## Cl2HfI2 (space group P2/c), sulfur atom occupying a chlorine lattice site
r²SCAN+rVV10, against HSE06's band edges results
donor level below the CBM: 2.92 eV
acceptor transition level of the dopant relative to the valence-band maximum: 0.95 eV
deepest defect level measured from the nearest band edge: 0.95 eV

## AlO6TaTi (space group P42nm), fluorine interstitial
r²SCAN, against HSE06's band edges results
donor level below the CBM: 2.04 eV
acceptor transition level relative to the valence band maximum: 1.62 eV
deepest defect level measured from the nearest band edge: 1.62 eV

## Al2As4CdSi (space group I-42m), hydrogen interstitial
r²SCAN+rVV10, against HSE06's band edges results
donor level below the CBM: 0.98 eV
acceptor transition level relative to the valence band maximum: 1.12 eV
deepest defect level measured from the nearest band edge: 0.98 eV
H⁺ interstitial formation energy at the valence band edge: 0.80 eV

## BiCuI4 (space group P4122), hydrogen interstitial
r²SCAN+rVV10, against HSE06's band edges results
donor level below the CBM: 1.38 eV
acceptor transition level relative to the valence band maximum: 1.57 eV
deepest defect level measured from the nearest band edge: 1.00 eV

## Al2TeO6 (space group P321), interstitial F
r²SCAN, against HSE06's band edges results
donor level below the CBM: 2.70 eV
deepest defect level measured from the nearest band edge: 2.37 eV
acceptor transition level relative to the valence band maximum: 2.37 eV

## CuAu-ordered InAlAs2 (space group P-4m2), interstitial H
r²SCAN, against HSE06's band edges results
donor level below the CBM: 0.63 eV
deepest defect level measured from the nearest band edge: 0.63 eV
acceptor transition level relative to the valence band maximum: 0.82 eV
H⁺ interstitial formation energy at the valence band edge: 1.19 eV

## Be2MgS3 (space group Cmc21), phosphorus atom occupying a sulfur lattice site
r²SCAN, against HSE06's band edges results
donor level below the CBM: 3.71 eV
acceptor transition level relative to the valence band maximum: 1.72 eV
deepest defect level measured from the nearest band edge: 1.72 eV
acceptor-related photoluminescence band maximum ħω_max: 2.85 eV
classical barrier for nonradiative carrier capture: 3.97 eV

## Ba3SSi4 (space group I4/mcm), hydrogen interstitial
r²SCAN, against HSE06's band edges results
donor level below the CBM: 0.28 eV
acceptor transition level relative to the valence band maximum: 0.98 eV
deepest defect level measured from the nearest band edge: 0.28 eV
H⁺ interstitial formation energy at the valence band edge: 0.43 eV

## Li4Zn3S5 (space group R3m), P on S's site
r²SCAN, against HSE06's band edges results
donor level below the CBM: 2.20 eV
deepest defect level measured from the nearest band edge: 1.18 eV
acceptor transition level relative to the valence band maximum: 1.18 eV
classical barrier for nonradiative carrier capture: 0.95 eV

## CuRbTe2Zn (space group I-4m2), hydrogen interstitial
r²SCAN, against HSE06's band edges results
donor level below the CBM: 0.91 eV
acceptor transition level relative to the valence band maximum: 0.92 eV
deepest defect level measured from the nearest band edge: 0.91 eV

## cubic scandium oxide, fluorine interstitial
r²SCAN, against HSE06's band edges results
donor level below the CBM: 4.39 eV
acceptor transition level relative to the valence band maximum: 1.31 eV

## BeCu2Se4Sn (space group I-4), hydrogen interstitial
r²SCAN+rVV10, against HSE06's band edges results
donor level below the CBM: 0.22 eV
acceptor transition level relative to the valence band maximum: 1.01 eV
deepest defect level measured from the nearest band edge: 0.22 eV
H⁺ interstitial formation energy at the valence band edge: 1.11 eV

## thorium silicate (space group I41/a), copper interstitial
r²SCAN, against HSE06's band edges results
donor level below the CBM: 1.32 eV
acceptor transition level relative to the valence band maximum: 5.43 eV
deepest defect level measured from the nearest band edge: 2.31 eV

## HgBe3Te4 (space group I-42m), interstitial H
r²SCAN+rVV10, against HSE06's band edges results
donor level below the CBM: 1.25 eV
acceptor transition level relative to the valence band maximum: 0.69 eV
deepest defect level measured from the nearest band edge: 0.69 eV
H⁺ interstitial formation energy at the valence band edge: 1.31 eV

## MgO2Zn (space group Pna21), copper atom occupying a magnesium lattice site
r²SCAN, against HSE06's band edges results
donor level below the CBM: 2.55 eV
Cu defect level depth (deepest level): 1.33 eV
acceptor transition level relative to the valence band maximum: 3.27 eV

## MgSeTeZn (space group P3m1), hydrogen interstitial
r²SCAN, against HSE06's band edges results
donor level below the CBM: 1.50 eV
acceptor transition level relative to the valence band maximum: 0.69 eV
deepest defect level measured from the nearest band edge: 0.69 eV
H⁺ interstitial formation energy at the valence band edge: 1.21 eV